{"formula": "free-standing HfO2 slab (parent phase: polar orthorhombic Pca21, orientation: (101), cation layers: 12)", "case": "polar direction c, 36 Å² surface cell with 1 H⁺ attached to the negative face and 1 OH⁻ to the positive face", "xc": "PBEsol on r²SCAN+rVV10 geometries", "remark": "not checked against measurements; the bare film is only metastable", "energy change from the bare film (per pair of charges put on the faces, taking up H2O, negative if favorable) [eV]": -3.910}
{"formula": "free-standing ZrO2 slab (parent phase: polar orthorhombic Pca21, orientation: (010), cation layers: 6)", "case": "bulk P along [001], NH-substituted surfaces (2 O replaced per 27 Å² on each)", "xc": "HSE06 on r²SCAN+rVV10 geometries", "remark": "not checked against measurements; the bare film is only metastable", "energy change from the bare film (per O replaced by NH, taking up NH3 and giving off H2O, negative if favorable) [eV]": 0.839}
{"formula": "a free-standing (010) film of 6 cation layers cut from polar orthorhombic (Pca21) Hf0.5Zr0.5O2", "case": "polar axis c, Hf and Zr in alternate planes, with 1 × (O replaced by 2 Cl) on each face per 27 Å² cell", "xc": "HSE06 on r²SCAN+rVV10 geometries", "remark": "not checked against measurements; the bare film is only metastable", "energy change from the bare film (per O replaced by 2 Cl, taking up HCl and giving off H2O, negative if favorable) [eV]": -1.342, "change in ionisation energy from the bare film (from the bulk band edge, mean of both faces) [eV]": 1.19}
{"formula": "free-standing wz-AlN(0001) (bulk space group P6_3mc, thickness of 6 cation layers)", "case": "2×2 lateral cell of 33 Å², positive face decorated with NH2⁻ and negative face with H⁺, 3 per face per cell", "xc": "r²SCAN on r²SCAN+rVV10 geometries", "remark": "not checked against measurements; the bare film is only metastable", "energy change from the bare film (per pair of charges put on the faces, taking up NH3, negative if favorable) [eV]": -4.512}